DFT results

With PBEsol on HSE06 geometries, we obtain for vanadium (V, which isn't a vacancy) on Ga's site in zinc-blende GaAs [F-43m] (charge -1, spin 3/2, about C3v symmetry, nucleus: V with 4 As at 2.50 to 2.51 Å, part of the defect and with the most spin) (remark: transition-metal guests' couplings missed their lab check; the orbital term is left out, and may be large) an A_iso(⁵¹V) of -38.9 MHz and a b(⁵¹V) (A∥ = a + 2b) of 7.43 MHz.

Calculations on a substitutional vanadium impurity at the Si site complexed with a Si monovacancy in 4H-carborundum (4H polytype, charge -2, spin 1/2, on the hexagonal site of Si and the quasi-cubic site of Si, about C1 symmetry, nucleus: V with 4 C at 1.77 to 2.08 Å, part of the defect, 4.38 Å from the atom with the most spin) with PBEsol on HSE06 geometries (remark: transition-metal guests' couplings missed their lab check; the ground state is unsure; the orbital term is left out, and may be large) yield an A_iso(⁵¹V) of 0.39 MHz and a b(⁵¹V) (A∥ = a + 2b) of 1.37 MHz.